[DFT (r2SCAN)] diamond cubic Si (Fd-3m, No. 227), aluminum–arsenic defect pair (Al_Si–As_Si), charge 0 (remark: such values missed their lab check; one k-point can split like atoms by about 0.3 eV; the frozen core may make Si's shifts 10 to 20% too large): initial-state ΔEB(Si 2p) w.r.t. perfect crystal (avg. of 3 atoms at r = 3.0 Å from defect center, lower-valued of 2 site types at this r) = -0.54 eV, initial-state ΔEB(Si 2p) w.r.t. perfect crystal (avg. of 3 atoms at r = 3.0 Å from defect center, higher-valued of 2 site types at this r) = 0.50 eV, Si 2p core-electron binding energy shift ΔCEBE referenced to defect-free bulk (initial-state model, mean of 2 atoms at a distance of 4.0 Å from the defect centre) = 0.08 eV, initial-state ΔEB(Si 2p) w.r.t. perfect crystal (avg. of 3 atoms at r = 4.9 Å from defect center, lower-valued of 2 site types at this r) = -0.09 eV, initial-state ΔEB(Si 2p) w.r.t. perfect crystal (avg. of 3 atoms at r = 4.9 Å from defect center, higher-valued of 2 site types at this r) = 0.08 eV